Relaxed structures from a DFT study of the gas-phase insertion InCl3 + SiHCl → In(SiHCl2)Cl2

They can include metastable forms and fragments. Learned potentials proposed many of the starting structures.

The reactants' complex (4 Cl, 1 H, 1 In and 1 Si atoms, singlet), relaxed in ωB97X-D3(BJ):
7
pbc="F F F"
In -0.438 0.978 -0.116
Cl 0.445 1.313 -2.199
Cl -1.772 2.481 0.98
Cl 1.255 0.082 1.434
Si 0.734 -2.028 0.595
H 1.185 -1.549 -0.769
Cl -1.41 -1.279 0.076
